DFT results

## CaPbCdO2Cl2 (space group Cm, no. 8)
r2SCAN results
remark: doubtful
mean electron mass: 0.91 m_e

## Sc2ZnGeO6 (space group R3)
vdW-DF3-opt1 results
mean electron mass: 0.50 m_e

## MgHgZnSe3 (magnesium mercury zinc selenide) (space group Pmm2, no. 25)
LDA results
mean electron mass: 0.05 m_e

## NaInCl4 (space group I-4)
PBEsol results
mean electron mass: 0.72 m_e

## CsMgInBr2Cl4 (space group C2, no. 5)
r2SCAN results
mean electron mass: 0.82 m_e

## CaLa2HfO6 (calcium lanthanum hafnium oxide) (space group R3, no. 146)
r2SCAN results
mean electron mass: 1.02 m_e

## RbLi2PBr6 (space group R-3, no. 148)
SCAN+rVV10 results
remark: doubtful
mean electron mass: 1.92 m_e

## Rb2AuI (rubidium gold iodide) (space group P4/mmm, no. 123)
BEEF-vdW results
mean electron mass: 0.44 m_e

## Zn4SSe2Te (space group R3m)
HSE06 results
mean electron mass: 0.15 m_e

## BSi2P (space group I-42d)
r2SCAN results
remark: doubtful
mean electron mass: 0.30 m_e

## NaPtPS4 (space group I4/mcm, no. 140)
PBEsol results
mean electron mass: 0.54 m_e

## Sr4O2IBr3 (space group Cm)
r2SCAN results
mean electron mass: 0.35 m_e

## CoSiO3 (space group Pmma)
r2SCAN+rVV10 results
mean electron mass: 2.12 m_e

## B5P2AsBiSb (space group P1, no. 1)
GLLB-SC results
remark: doubtful
mean electron mass: 0.29 m_e

## Rb2BaMgSb2 (space group P-4m2)
r2SCAN results
mean electron mass: 0.17 m_e

## Sc2Se3 (scandium selenide) (space group C2/m, no. 12)
LDA results
remark: doubtful: the gap is so narrow that the bands may be inverted
mean electron mass: 0.32 m_e